r2SCAN meta-GGA predicts that CuPt-ordered GaAlAs$_{2}$ has a hole effective mass in the ab plane of 0.39 m_0 and a hole effective mass along the c axis of 0.59 m_0.
r2SCAN meta-GGA predicts that NaAgCl$_{3}$ in #167 has a V$_{zz}$(Cl) of 18.8 ×10²¹ V/m², a (V$_{xx}$ − V$_{yy}$)/V$_{zz}$ at the Cl site of 0.16, a magnitude of e²qQ/h at the Cl site of 37.1 MHz and a highest nuclear quadrupole resonance frequency of chlorine of 18.6 MHz.
r2SCAN meta-GGA gives Al$_{6}$Am$_{4}$PoO$_{12}$ in #217 a computed band gap with SOC of 0.00 eV.
r2SCAN meta-GGA predicts that CdH<sub>6</sub>LaRe in F-43m has a band gap E$_{g}$ neglecting spin-orbit coupling (r2SCAN) of 2.02 eV.
r2SCAN meta-GGA gives Mg$_{6}$IrZn in #139 a formation energy of -0.16 eV/atom.
r2SCAN meta-GGA gives BaAgRhF$_{6}$ in #149 a V$_{zz}$(Rh) of -0.86 ×10²¹ V/m², a (V$_{xx}$ − V$_{yy}$)/V$_{zz}$ at the Rh site of 0.00, a V$_{zz}$(F) of 13.2 ×10²¹ V/m² and a (V$_{xx}$ − V$_{yy}$)/V$_{zz}$ at the F site of 0.32.
r2SCAN meta-GGA gives Dy$_{3}$Cu$_{4}$Sn$_{4}$ in #71 an ε$_{2}$^inter(0.5 eV) of 32, an ε$_{2}$^inter(0.75 eV) of 23, an ε$_{2}$^inter(1 eV) of 18, an ε$_{2}$^inter(1.25 eV) of 17, an ε$_{2}$^inter(1.5 eV) of 24 and an ε$_{2}$^inter(2 eV) of 16.
r2SCAN + spin-orbit coupling gives InOCl in Pmmn a r2SCAN band gap with spin-orbit coupling of 3.12 eV.
r2SCAN meta-GGA predicts that YIrGe in #62 has an elastic modulus c$_{44}$ of 92.8 GPa, an elastic modulus c$_{55}$ of 75.0 GPa and an elastic modulus c$_{66}$ of 75.4 GPa.
r2SCAN meta-GGA predicts that Zr$_{3}$Fe$_{7}$B$_{2}$ in #166 has a minimum Fe–B interatomic distance of 2.10 angstrom, a first-neighbor distance r(Fe–Fe) of 2.49 angstrom, a minimum Zr–B interatomic distance of 2.88 angstrom and a minimum Zr–Fe interatomic distance of 2.92 angstrom.
r2SCAN meta-GGA predicts that LaFe$_{9}$Al$_{4}$ in #140 has a computed electronic band gap of 0.00 eV.
r2SCAN meta-GGA gives Mg$_{2}$Ag$_{5}$Ga$_{5}$ in #12 a ρλ along the worst axis of 12.6 ×10⁻¹⁶ Ω m².